VOF (Pnma, orthorhombic) by r2SCAN+U fit to orders → magnon bandwidth by the fit to orders 189 meV, Curie-Weiss temperature by the fit to orders 424 K, spin-wave stiffness by the fit to orders 120 meV Å² [expt.: VOF (rutile, P42/mnm): Curie-Weiss temperature -10 K]
ThCrTe<sub>3</sub> (Pnma, orthorhombic) by r2SCAN fit to orders → magnon bandwidth by the fit to orders 55 meV, Curie-Weiss temperature by the fit to orders 214 K, spin-wave stiffness by the fit to orders 125 meV Å²
BaFe<sub>2</sub>P<sub>2</sub>O<sub>8</sub> (R-3, rhombohedral) by r2SCAN+U fit to orders → magnon bandwidth by the fit to orders 29 meV, Curie-Weiss temperature by the fit to orders -23 K, magnon speed by the fit to orders 5.7 km/s, mean-field Néel temperature by the fit to orders 170 K
Cr2VMoO8 (Cm, No. 8) by r2SCAN+U fit to orders → magnon bandwidth by the fit to orders 124 meV, Curie-Weiss temperature by the fit to orders 129 K, spin-wave stiffness by the fit to orders 65 meV Å²
MnCoBi<sub>2</sub>O<sub>6</sub> (R3, rhombohedral) by r2SCAN+U fit to orders → magnon bandwidth by the fit to orders 80 meV, Curie-Weiss temperature by the fit to orders 229 K, spin-wave stiffness by the fit to orders 100 meV Å²
perovskite TiYO<sub>3</sub> by r2SCAN fit to orders → magnon bandwidth by the fit to orders 185 meV, Curie-Weiss temperature by the fit to orders 187 K, spin-wave stiffness by the fit to orders 240 meV Å² [expt.: Curie-Weiss temperature 33 K (magnetic susceptibility)]
Mn<sub>2</sub>F<sub>5</sub> (C2/c, monoclinic) by r2SCAN+U fit to orders → magnon bandwidth by the fit to orders 46 meV, Curie-Weiss temperature by the fit to orders 141 K, magnon speed by the fit to orders 4.4 km/s, mean-field Néel temperature by the fit to orders 204 K [expt.: Mn2F5 (phase not stated): Curie-Weiss temperature -45 K (magnetic susceptibility)]
pseudo-hollandite Cr<sub>5</sub>TlSe<sub>8</sub> by r2SCAN fit to orders → magnon bandwidth by the fit to orders 71 meV, Curie-Weiss temperature by the fit to orders 240 K, spin-wave stiffness by the fit to orders 71 meV Å²